Computed values

When Mn-doped polar orthorhombic ZrO2 (Pca2₁) with Mn on 9.38% of cation sites and charge-compensating vacancies on 4.69% of O sites (0 GPa, Zr29Mn3O61 quasirandom supercell, single configuration, single domain, 1-axis on the long axis, 3-axis on the polarization vector as defined from cubic fluorite) is calculated with HSE06 (remark: not checked against measurements; a more distorted form of the stress-free polar phase is lower), the elastic stiffness C11 is 296 GPa, the elastic stiffness C22 is 367 GPa, the elastic stiffness C33 is 359 GPa, the elastic stiffness C23 is 122 GPa, the elastic stiffness C13 is 89 GPa and the elastic stiffness C12 is 118 GPa.

When wurtzite Al0.75Sc0.25N carrying Be on the cation sublattice at 4.17% site occupancy and O on the anion sublattice at 4.17% site occupancy (no applied stress, one SQS realization with cell contents Al34Sc12Be2N46O2, uniformly poled (one domain)) is calculated with LDA (remark: not checked against measurements), the elastic stiffness C11 is 312 GPa, the elastic stiffness C12 is 148 GPa, the elastic stiffness C13 is 132 GPa, the elastic stiffness C33 is 221 GPa and the elastic stiffness C44 is 102 GPa.

We ran r²SCAN on wz-Al0.67Sc0.33N with a cation-site Ga concentration of 16.7% ((0001) film, equibiaxial strain -2%, one SQS realization (Al24Sc16Ga8N48), single polarization domain) (remark: not checked against measurements) and found that its elastic stiffness C11 is 323 GPa, its elastic stiffness C12 is 160 GPa, its elastic stiffness C13 is 133 GPa, its elastic stiffness C33 is 273 GPa and its elastic stiffness C44 is 82 GPa.

When Ti-substituted Pca2₁ HfO2, 6.25% of cation sites (coherently strained (001) film, 0% biaxial, disorder represented by one Hf30Ti2O64 quasirandom cell, single ferroelectric domain, 1-axis long, 3-axis parallel to the fluorite-referenced polarization) is calculated with r2SCAN+rVV10 (remark: not checked against measurements), the elastic stiffness C11 is 377 GPa, the elastic stiffness C22 is 409 GPa, the elastic stiffness C33 is 401 GPa, the elastic stiffness C23 is 127 GPa, the elastic stiffness C13 is 102 GPa and the elastic stiffness C12 is 140 GPa.

When La-doped polar orthorhombic ZrO2 (Pca2₁) with La on 6.25% of cation sites and charge-compensating vacancies on 1.56% of O sites (coherently strained (111) film, +1% biaxial, disorder represented by one Zr30La2O63 quasirandom cell, single ferroelectric domain, 1-axis long, 3-axis parallel to the fluorite-referenced polarization) is calculated with LDA (remark: not checked against measurements), the elastic stiffness C11 is 344 GPa, the elastic stiffness C22 is 357 GPa, the elastic stiffness C33 is 353 GPa, the elastic stiffness C23 is 123 GPa, the elastic stiffness C13 is 113 GPa and the elastic stiffness C12 is 138 GPa.

When Ga-doped polar orthorhombic Hf0.75Zr0.25O2 (Pca2₁) with Ga on 6.25% of cation sites and charge-compensating vacancies on 1.56% of O sites (0 GPa, Hf23Zr7Ga2O63 quasirandom supercell, single configuration, single domain, 1-axis on the long axis, 3-axis on the polarization vector as defined from cubic fluorite) is calculated with PBEsol (remark: not checked against measurements), the elastic stiffness C11 is 336 GPa, the elastic stiffness C22 is 376 GPa, the elastic stiffness C33 is 384 GPa, the elastic stiffness C23 is 129 GPa, the elastic stiffness C13 is 106 GPa and the elastic stiffness C12 is 132 GPa.

We ran PBEsol on Al-doped polar orthorhombic Hf0.5Zr0.5O2 (Pca2₁) with Al on 6.25% of cation sites and charge-compensating vacancies on 1.56% of O sites (coherently strained (001) film, 0% biaxial, disorder represented by one Hf15Zr15Al2O63 quasirandom cell, single ferroelectric domain, 1-axis long, 3-axis parallel to the fluorite-referenced polarization) (remark: not checked against measurements) and found that its elastic stiffness C11 is 314 GPa, its elastic stiffness C22 is 374 GPa, its elastic stiffness C33 is 379 GPa, its elastic stiffness C23 is 128 GPa, its elastic stiffness C13 is 96 GPa and its elastic stiffness C12 is 126 GPa.

We ran r²SCAN on Lu-doped polar orthorhombic Hf0.5Zr0.5O2 (Pca2₁) with Lu on 6.25% of cation sites and charge-compensating vacancies on 1.56% of O sites (coherently strained (111) film, -2% biaxial, disorder represented by one Hf15Zr15Lu2O63 quasirandom cell, single ferroelectric domain, 1-axis long, 3-axis parallel to the fluorite-referenced polarization) (remark: not checked against measurements) and found that its elastic stiffness C11 is 403 GPa, its elastic stiffness C22 is 405 GPa, its elastic stiffness C33 is 402 GPa, its elastic stiffness C23 is 141 GPa, its elastic stiffness C13 is 135 GPa and its elastic stiffness C12 is 171 GPa.

When Lu,Ta-codoped polar orthorhombic Hf0.5Zr0.5O2 (Pca2₁) with 12.5% Lu and 12.5% Ta on the cation sites (0 GPa, Hf12Zr12Lu4Ta4O64 quasirandom supercell, single configuration, single domain, 1-axis on the long axis, 3-axis on the polarization vector as defined from cubic fluorite) is calculated with r²SCAN (remark: not checked against measurements), the elastic stiffness C11 is 338 GPa, the elastic stiffness C22 is 387 GPa, the elastic stiffness C33 is 378 GPa, the elastic stiffness C23 is 124 GPa, the elastic stiffness C13 is 97 GPa and the elastic stiffness C12 is 129 GPa.

We ran PBEsol on La-doped polar orthorhombic Hf0.5Zr0.5O2 (Pca2₁) with La on 6.25% of cation sites and charge-compensating vacancies on 1.56% of O sites (coherently strained (111) film, 0% biaxial, disorder represented by one Hf15Zr15La2O63 quasirandom cell, single ferroelectric domain, 1-axis long, 3-axis parallel to the fluorite-referenced polarization) (remark: not checked against measurements) and found that its elastic stiffness C11 is 344 GPa, its elastic stiffness C22 is 353 GPa, its elastic stiffness C33 is 353 GPa, its elastic stiffness C23 is 122 GPa, its elastic stiffness C13 is 111 GPa and its elastic stiffness C12 is 137 GPa.

When wz-ZnO with a cation-site Mg concentration of 33.3% ((0001) film, equibiaxial strain -2%, one SQS realization (Zn32Mg16O48), single polarization domain) is calculated with PBEsol (remark: not checked against measurements), the elastic stiffness C11 is 203 GPa, the elastic stiffness C12 is 124 GPa, the elastic stiffness C13 is 108 GPa, the elastic stiffness C33 is 233 GPa and the elastic stiffness C44 is 35 GPa.

When wz-Al0.67Sc0.33N with a cation-site Lu concentration of 16.7% (no applied stress, one SQS realization with cell contents Al24Sc16Lu8N48, uniformly poled (one domain)) is calculated with PBEsol (remark: not checked against measurements), the elastic stiffness C11 is 259 GPa, the elastic stiffness C12 is 155 GPa, the elastic stiffness C13 is 133 GPa, the elastic stiffness C33 is 133 GPa and the elastic stiffness C44 is 102 GPa.

We ran PBEsol on Sc-doped polar orthorhombic Hf0.5Zr0.5O2 (Pca2₁) with Sc on 6.25% of cation sites and charge-compensating vacancies on 1.56% of O sites (coherently strained (001) film, +1% biaxial, disorder represented by one Hf15Zr15Sc2O63 quasirandom cell, single ferroelectric domain, 1-axis long, 3-axis parallel to the fluorite-referenced polarization) (remark: not checked against measurements) and found that its elastic stiffness C11 is 322 GPa, its elastic stiffness C22 is 366 GPa, its elastic stiffness C33 is 359 GPa, its elastic stiffness C23 is 118 GPa, its elastic stiffness C13 is 99 GPa and its elastic stiffness C12 is 118 GPa.

We ran r2SCAN+rVV10 on wz-GaN with a cation-site Gd concentration of 33.3% ((0001) film, equibiaxial strain -1%, one SQS realization (Ga32Gd16N48), single polarization domain) (remark: not checked against measurements) and found that its elastic stiffness C11 is 226 GPa, its elastic stiffness C12 is 125 GPa, its elastic stiffness C13 is 121 GPa, its elastic stiffness C33 is 236 GPa and its elastic stiffness C44 is 50 GPa.

When wurtzite AlN with Be on 8.33% of the cation sites and Zr on 8.33% of the cation sites (stress-free, one quasi-random Al40Be4Zr4N48 cell, single domain) is calculated with HSE06 (remark: not checked against measurements), the elastic stiffness C11 is 364 GPa, the elastic stiffness C12 is 141 GPa, the elastic stiffness C13 is 121 GPa, the elastic stiffness C33 is 305 GPa and the elastic stiffness C44 is 111 GPa.

We ran r²SCAN on La-doped polar orthorhombic HfO2 (Pca2₁) with La on 6.25% of cation sites and charge-compensating vacancies on 1.56% of O sites (coherently strained (111) film, -3% biaxial, disorder represented by one Hf30La2O63 quasirandom cell, single ferroelectric domain, 1-axis long, 3-axis parallel to the fluorite-referenced polarization) (remark: not checked against measurements) and found that its elastic stiffness C11 is 396 GPa, its elastic stiffness C22 is 394 GPa, its elastic stiffness C33 is 404 GPa, its elastic stiffness C23 is 140 GPa, its elastic stiffness C13 is 135 GPa and its elastic stiffness C12 is 161 GPa.

When wurtzite GaN:Si with 6.25% cation-site substitution and 2.08% of cation sites vacant for charge compensation (no applied stress, one SQS realization with cell contents Ga44Si3N48, uniformly poled (one domain)) is calculated with LDA (remark: not checked against measurements), the elastic stiffness C11 is 357 GPa, the elastic stiffness C12 is 133 GPa, the elastic stiffness C13 is 97 GPa, the elastic stiffness C33 is 397 GPa and the elastic stiffness C44 is 95 GPa.

We ran r²SCAN on orthorhombic Pca2_1 ZrO2 doped with Si on 3.12% of the cation sites, with uncompensated vacancies on 3.12% of the O sites (0 GPa, Zr31SiO62 quasirandom supercell, single configuration, single domain, 1-axis on the long axis, 3-axis on the polarization vector as defined from cubic fluorite) (remark: not checked against measurements) and found that its elastic stiffness C11 is 333 GPa, its elastic stiffness C22 is 365 GPa, its elastic stiffness C33 is 349 GPa, its elastic stiffness C23 is 124 GPa, its elastic stiffness C13 is 101 GPa and its elastic stiffness C12 is 131 GPa.

We ran PBEsol on polar orthorhombic (Pca21) ZrO2 with Al on 6.25% of the cation sites and compensating vacancies on 1.56% of the O sites ((001) film at +1% biaxial strain, one quasi-random Zr30Al2O63 cell, single domain, axis 1 the long one and 3 along the polarization as counted from fluorite) (remark: not checked against measurements) and found that its elastic stiffness C11 is 272 GPa, its elastic stiffness C22 is 353 GPa, its elastic stiffness C33 is 361 GPa, its elastic stiffness C23 is 122 GPa, its elastic stiffness C13 is 91 GPa and its elastic stiffness C12 is 100 GPa.

When wz-ZnO with a cation-site Be concentration of 25% ((0001) film, equibiaxial strain +1%, one SQS realization (Zn36Be12O48), single polarization domain) is calculated with r²SCAN (remark: not checked against measurements), the elastic stiffness C11 is 235 GPa, the elastic stiffness C12 is 121 GPa, the elastic stiffness C13 is 109 GPa, the elastic stiffness C33 is 234 GPa and the elastic stiffness C44 is 54 GPa.

We ran r2SCAN+rVV10 on 12.5% Si-substituted polar orthorhombic ZrO2 (Pca21) with layer-by-layer dopant filling of adjacent cation planes normal to a (cell and ions relaxed to zero stress, Zr28Si4O64 cell, single-domain state, 1 along the long axis, 3 along P measured from the fluorite phase) (remark: not checked against measurements) and found that its elastic stiffness C11 is 335 GPa, its elastic stiffness C22 is 368 GPa, its elastic stiffness C33 is 373 GPa, its elastic stiffness C23 is 139 GPa, its elastic stiffness C13 is 119 GPa and its elastic stiffness C12 is 146 GPa.

We ran r²SCAN on the polar o-phase of HfO2 (Pca2₁) (single-domain (101) epitaxial film at -3% in-plane biaxial strain, 1 ∥ long axis, 3 ∥ polarization defined relative to the fluorite phase) (remark: not checked against measurements) and found that its elastic stiffness C11 is 443 GPa, its elastic stiffness C22 is 408 GPa, its elastic stiffness C33 is 417 GPa, its elastic stiffness C23 is 145 GPa, its elastic stiffness C13 is 134 GPa and its elastic stiffness C12 is 193 GPa.

When wurtzite AlN:Zr with 6.25% cation-site substitution and 2.08% of cation sites vacant for charge compensation (no applied stress, one SQS realization with cell contents Al44Zr3N48, uniformly poled (one domain)) is calculated with LDA (remark: not checked against measurements), the elastic stiffness C11 is 358 GPa, the elastic stiffness C12 is 147 GPa, the elastic stiffness C13 is 117 GPa, the elastic stiffness C33 is 305 GPa and the elastic stiffness C44 is 108 GPa.

When wz-Al0.67Sc0.33N with a cation-site B concentration of 8.33% ((0001) film, equibiaxial strain 0%, one SQS realization (Al28Sc16B4N48), single polarization domain) is calculated with LDA (remark: not checked against measurements), the elastic stiffness C11 is 300 GPa, the elastic stiffness C12 is 159 GPa, the elastic stiffness C13 is 131 GPa, the elastic stiffness C33 is 177 GPa and the elastic stiffness C44 is 98 GPa.

When wz-Al0.67Sc0.33N with a cation-site Y concentration of 2.08% (no applied stress, one SQS realization with cell contents Al31Sc16YN48, uniformly poled (one domain)) is calculated with LDA (remark: not checked against measurements), the elastic stiffness C11 is 303 GPa, the elastic stiffness C12 is 158 GPa, the elastic stiffness C13 is 142 GPa, the elastic stiffness C33 is 183 GPa and the elastic stiffness C44 is 101 GPa.

When 25% Zr-substituted polar orthorhombic HfO2 (Pca21) with layer-by-layer dopant filling of adjacent cation planes normal to a (cell and ions relaxed to zero stress, Hf24Zr8O64 cell, single-domain state, 1 along the long axis, 3 along P measured from the fluorite phase) is calculated with PBEsol (remark: not checked against measurements), the elastic stiffness C11 is 389 GPa, the elastic stiffness C22 is 394 GPa, the elastic stiffness C33 is 383 GPa, the elastic stiffness C23 is 130 GPa, the elastic stiffness C13 is 118 GPa and the elastic stiffness C12 is 153 GPa.

We ran r2SCAN+rVV10 on wurtzite AlN with 6.25% Ca on the cation sublattice compensated by V_N on 2.08% of N sites (no applied stress, one SQS realization with cell contents Al45Ca3N47, uniformly poled (one domain)) (remark: not checked against measurements) and found that its elastic stiffness C11 is 341 GPa, its elastic stiffness C12 is 122 GPa, its elastic stiffness C13 is 88 GPa, its elastic stiffness C33 is 283 GPa and its elastic stiffness C44 is 104 GPa.

We ran r²SCAN on wurtzite Al0.75Sc0.25N:Zr with 12.5% cation-site substitution and 4.17% of cation sites vacant for charge compensation (no applied stress, one SQS realization with cell contents Al28Sc12Zr6N48, uniformly poled (one domain)) (remark: not checked against measurements) and found that its elastic stiffness C11 is 280 GPa, its elastic stiffness C12 is 155 GPa, its elastic stiffness C13 is 121 GPa, its elastic stiffness C33 is 198 GPa and its elastic stiffness C44 is 108 GPa.

We ran r²SCAN on wurtzite Al0.75Sc0.25N with Zn on 6.25% of the cation sites and compensating vacancies on 2.08% of the N sites (stress-free, one quasi-random Al33Sc12Zn3N47 cell, single domain) (remark: not checked against measurements) and found that its elastic stiffness C11 is 303 GPa, its elastic stiffness C12 is 137 GPa, its elastic stiffness C13 is 118 GPa, its elastic stiffness C33 is 241 GPa and its elastic stiffness C44 is 92 GPa.

When Cr-doped polar orthorhombic HfO2 (Pca2₁) with Cr on 6.25% of cation sites and charge-compensating vacancies on 1.56% of O sites (0 GPa, Hf30Cr2O63 quasirandom supercell, single configuration, single domain, 1-axis on the long axis, 3-axis on the polarization vector as defined from cubic fluorite) is calculated with r2SCAN+rVV10 (remark: not checked against measurements), the elastic stiffness C11 is 376 GPa, the elastic stiffness C22 is 402 GPa, the elastic stiffness C33 is 384 GPa, the elastic stiffness C23 is 132 GPa, the elastic stiffness C13 is 113 GPa and the elastic stiffness C12 is 150 GPa.

We ran PBEsol on Hf0.25Zr0.75O2 in the polar orthorhombic phase (space group Pca2_1, No. 29) with uncompensated V_O on 4.69% of O sites (0 GPa, Zr24Hf8O61 quasirandom supercell, single configuration, single domain, 1-axis on the long axis, 3-axis on the polarization vector as defined from cubic fluorite) (remark: not checked against measurements) and found that its elastic stiffness C11 is 360 GPa, its elastic stiffness C22 is 353 GPa, its elastic stiffness C33 is 310 GPa, its elastic stiffness C23 is 114 GPa, its elastic stiffness C13 is 111 GPa and its elastic stiffness C12 is 149 GPa.

We ran PBEsol on wz-GaN with a cation-site La concentration of 33.3% ((0001) film, equibiaxial strain -2%, one SQS realization (Ga32La16N48), single polarization domain) (remark: not checked against measurements) and found that its elastic stiffness C11 is 182 GPa, its elastic stiffness C12 is 105 GPa, its elastic stiffness C13 is 94 GPa, its elastic stiffness C33 is 219 GPa and its elastic stiffness C44 is 33 GPa.